Calculated properties

| Formula | System | Theory | Remark | Result |
|---|---|---|---|---|
| amorphous SiO2 with a surface OH density of 4.1 nm⁻² | etch step (*O)Si(OH)3 + H2O(g) + H2O(g) → *OH + H2O(g) + Si(OH)4(g) (H2O breaking the last Si-O back bond, with a second H2O as the proton's relay; once the site has reacted with 2 H2O), at the Si that starts bonded to O at 1.62, O at 1.63, O at 1.63 and O at 1.63 Å, whose 1.63 Å bond breaks, 1.45 nm² cell | transition-state theory on HSE06-D3(BJ)//r2SCAN+rVV10 with a CCSD(T) cluster correction | r2SCAN+rVV10 missed its lab check on barriers; one patch of a glass that a learned potential made; one site of one small amorphous model; the products lie above the transition state; the saddle may be that of another motion; the surface is metastable, as it has a lower form | decadic logarithm of the barrier-crossing rate constant in s⁻¹ from the adsorbed state at 25 °C -19.6; decadic logarithm of the barrier-crossing rate constant in s⁻¹ from the adsorbed state at 250 °C -6.3; decadic logarithm of the barrier-crossing rate constant in s⁻¹ from the adsorbed state at 600 °C 0.7 |
| hydroxylated β-Ga2O3(010), with 5.8 terminal OH and 5.8 bridging OH per nm² | reaction O-H* + ZnEt2 → O-ZnEt* + C2H6 (first ligand exchange), 1.37 nm² cell | transition-state theory on r2SCAN+rVV10 | this method missed its lab check on barriers | decadic logarithm of the unimolecular rate constant (s⁻¹) for reaction of the adsorbed complex at 100 °C 9.5; decadic logarithm of the unimolecular rate constant (s⁻¹) for reaction of the adsorbed complex at 200 °C 10.2; decadic logarithm of the unimolecular rate constant (s⁻¹) for reaction of the adsorbed complex at 300 °C 10.7; decadic logarithm of the unimolecular rate constant (s⁻¹) for reaction of the adsorbed complex at 400 °C 11.0 |
| W(110) clean surface | reaction SiH3(NiPr2) → SiH3* + NiPr2* (dissociative adsorption), 1.13 nm² cell | transition-state theory on rev-vdW-DF2//r2SCAN+rVV10 | r2SCAN+rVV10 missed its lab check on barriers | log k (base 10, s⁻¹) referenced to the adsorbed state, T = 100 °C 5.8; log k (base 10, s⁻¹) referenced to the adsorbed state, T = 200 °C 7.3; log k (base 10, s⁻¹) referenced to the adsorbed state, T = 300 °C 8.3; log k (base 10, s⁻¹) referenced to the adsorbed state, T = 400 °C 9.0 |
| bare monoclinic ZrO2(001) | etch step *OH + *OH → *O + H2O(g) (H2O forming from OH and a neighbouring OH; once the site has reacted with 2 HCl), 1.07 nm² cell | transition-state theory on RPBE//r2SCAN+rVV10 | not checked against measurements; the initial surface may have a lower form; the surface is metastable, as it has a lower form | barrier-crossing rate constant at 25 °C, expressed as log10(k/s⁻¹) -4.5; barrier-crossing rate constant at 250 °C, expressed as log10(k/s⁻¹) 3.0; barrier-crossing rate constant at 600 °C, expressed as log10(k/s⁻¹) 7.0 |
| 4H-SiC(0001):OH (one OH per top Si) | reaction O-H* + SiH3(NiPr2) → O-SiH3* + HNiPr2 (first ligand exchange), 0.98 nm² cell | transition-state theory on rev-vdW-DF2//r2SCAN+rVV10 | r2SCAN+rVV10 missed its lab check on barriers; a higher saddle may lie on the way; a lower path may exist; on the hexagonally stacked one of this polytype's two terraces | log k (base 10, s⁻¹) referenced to the adsorbed state, T = 100 °C 5.4; log k (base 10, s⁻¹) referenced to the adsorbed state, T = 200 °C 6.9; log k (base 10, s⁻¹) referenced to the adsorbed state, T = 300 °C 7.8; log k (base 10, s⁻¹) referenced to the adsorbed state, T = 400 °C 8.5 |
| HfF4(-111) slab | ligand transfer F* + Si(CH3)4 → CH3* + SiF(CH3)3, which hands CH3 to a top Hf atom (originally bonded to 6 F), 1.78 nm² cell | transition-state theory on r2SCAN+rVV10 | this method missed its lab check on barriers | common logarithm of the elementary-step rate constant in s⁻¹ at 150 °C, referenced to the adsorbed state -3.8; common logarithm of the elementary-step rate constant in s⁻¹ at 250 °C, referenced to the adsorbed state -0.7; common logarithm of the elementary-step rate constant in s⁻¹ at 350 °C, referenced to the adsorbed state 1.3 |
| Ti(0001) at a terrace loading of 3.4 Br/nm² | etch step *TiBr2 + *Br → TiBr3(g) (the Ti is an adatom, and takes Br from the terrace), 1.19 nm² cell | transition-state theory on r2SCAN+rVV10 | not checked against measurements; a higher saddle may lie on the way; r2SCAN+rVV10's magnetism here may be an artefact; the products lie above the transition state | lg(k/s⁻¹) for passage over the barrier at 25 °C 10.3; lg(k/s⁻¹) for passage over the barrier at 250 °C 11.4; lg(k/s⁻¹) for passage over the barrier at 600 °C 11.9 |
| clean Si0.5Ge0.5(001)-(2×1), coherently strained to the Si lattice constant (−2.0%) | reaction Si2H6(g) → Si2H5* + H* (dissociative adsorption; Si2H5 goes to the Ge atom and H to the Si atom) at the two atoms of one dimer (bare Si and bare Ge), 2.36 nm² cell | transition-state theory on HSE06-D3(BJ)//r2SCAN+rVV10 | r2SCAN+rVV10 missed its lab check on barriers; one random arrangement of the alloy | log k (base 10, s⁻¹) referenced to the adsorbed state, T = 1000 °C 10.2 |
| (111)A-oriented InP with a clean 2×2 surface | reaction GaCl3(g) → GaCl2* + Cl* (dissociative adsorption; GaCl2 goes to the P atom and Cl to the In atom) at two bonded surface atoms (bare In and bare P), 1.80 nm² cell | transition-state theory on r2SCAN+rVV10 | this method missed its lab check on barriers | log k (base 10, s⁻¹) referenced to the adsorbed state, T = 400 °C 11.5; log k (base 10, s⁻¹) referenced to the adsorbed state, T = 550 °C 11.7; log k (base 10, s⁻¹) referenced to the adsorbed state, T = 700 °C 11.8 |
| amorphous Si2N2O with 1.7 NH2, 3.4 OH and 3.4 NH per nm² | etch step (*NH)2(*O)Si(OH) + HF(g) + NH3(g) → (*NH)2SiF(OH) + *OH + NH3(g) (HF breaking the Si-O back bond, with NH3 as the proton's relay), at the Si that starts bonded to O at 1.62, O at 1.66, N at 1.70 and N at 1.73 Å, whose 1.66 Å bond breaks, 1.18 nm² cell | transition-state theory on r2SCAN+rVV10 | this method missed its lab check on barriers; a higher saddle may lie on the way; a proton is already shared or passed in the adsorbed state; its edge-sharing tetrahedra may be unusually reactive; one patch of a glass that a learned potential made; one site of one small amorphous model; the surface is metastable, as it has a lower form | decadic logarithm of the barrier-crossing rate constant in s⁻¹ from the adsorbed state at 25 °C -11.7; decadic logarithm of the barrier-crossing rate constant in s⁻¹ from the adsorbed state at 250 °C -1.3; decadic logarithm of the barrier-crossing rate constant in s⁻¹ from the adsorbed state at 600 °C 4.3 |
| hydroxylated α-Al2O3(0001), with 15.3 bridging OH per nm² | reaction O-H* + Al2Cl6 → O-Al2Cl5* + HCl (first ligand exchange), 1.37 nm² cell | transition-state theory on HSE06-D3(BJ)//r2SCAN+rVV10 | r2SCAN+rVV10 missed its lab check on barriers; a barrierless path may exist; a higher saddle may lie on the way | decadic logarithm of the unimolecular rate constant (s⁻¹) for reaction of the adsorbed complex at 100 °C -1.5; decadic logarithm of the unimolecular rate constant (s⁻¹) for reaction of the adsorbed complex at 200 °C 1.6; decadic logarithm of the unimolecular rate constant (s⁻¹) for reaction of the adsorbed complex at 300 °C 3.6; decadic logarithm of the unimolecular rate constant (s⁻¹) for reaction of the adsorbed complex at 400 °C 5.1 |
| β-Si3N4(0001) with a NH2 coverage of 6.0 nm⁻² and a NH coverage of 6.0 nm⁻² | etch step (*N)2(*NH)Si(NH2) + HF(g) + H2O(g) → (*N)2(*NH)SiF + H2O(g) + NH3(g) (HF replacing NH2, with H2O as the proton's relay), 1.50 nm² cell | transition-state theory on HSE06-D3(BJ)//r2SCAN+rVV10 | r2SCAN+rVV10 missed its lab check on barriers; a lower path may exist | common logarithm of the elementary-step rate constant in s⁻¹ at 25 °C, referenced to the adsorbed state -10.4; common logarithm of the elementary-step rate constant in s⁻¹ at 250 °C, referenced to the adsorbed state -0.2; common logarithm of the elementary-step rate constant in s⁻¹ at 600 °C, referenced to the adsorbed state 5.3 |
| Si(110) capped by a monolayer of F, one on each topmost Si | etch step (*Si)SiF3 + Br(g) → *Si• + SiBrF3(g) (Br• breaking the last Si-Si back bond; once the site has reacted with 2 F2), 1.25 nm² cell | transition-state theory on rev-vdW-DF2//r2SCAN+rVV10 | r2SCAN+rVV10 missed its lab check on barriers; a lower path may exist; semilocal DFT tends to lower or remove radicals' barriers | common logarithm of the elementary-step rate constant in s⁻¹ at 25 °C, referenced to the adsorbed state 7.6; common logarithm of the elementary-step rate constant in s⁻¹ at 250 °C, referenced to the adsorbed state 9.6 |
| clean NiO(100) surface | ligand transfer O* + SF4 → O-SF3* + F*, which hands F to a top Ni atom (originally bonded to 5 O), 1.38 nm² cell | transition-state theory on r2SCAN+rVV10 | not checked against measurements; a lower path may exist | common logarithm of the elementary-step rate constant in s⁻¹ at 150 °C, referenced to the adsorbed state 6.2; common logarithm of the elementary-step rate constant in s⁻¹ at 250 °C, referenced to the adsorbed state 7.4; common logarithm of the elementary-step rate constant in s⁻¹ at 350 °C, referenced to the adsorbed state 8.3 |
| (100) germanium with a 2×1 dimer reconstruction and every dimer atom singly H-terminated | etch step (*Ge)2GeCl2 → the surface without it + GeCl2(g) (GeCl2 leaving; once the site has reacted with 1 HCl), 1.28 nm² cell | transition-state theory on r2SCAN+rVV10 | this method missed its lab check on barriers; the products lie above the transition state; the saddle may be that of another motion | barrier-crossing rate constant at 25 °C, expressed as log10(k/s⁻¹) -20.6; barrier-crossing rate constant at 250 °C, expressed as log10(k/s⁻¹) -5.4; barrier-crossing rate constant at 600 °C, expressed as log10(k/s⁻¹) 2.7 |
| amorphous InGaZnO4 with 6.9 OH/nm² | reaction O-H* + O-GaEt2* → (O)2GaEt* + C2H6 (later ligand exchange; following O-H* + GaEt3 → O-GaEt2* + C2H6; the grafted Ga is bonded to two O of the surface), 1.16 nm² cell | transition-state theory on r2SCAN+rVV10 | this method missed its lab check on barriers; a higher saddle may lie on the way; a lower path may exist; one patch of a glass that a learned potential made | log10[k(100 °C)/s⁻¹] -8.9; log10[k(200 °C)/s⁻¹] -4.5; log10[k(300 °C)/s⁻¹] -1.6; log10[k(400 °C)/s⁻¹] 0.4 |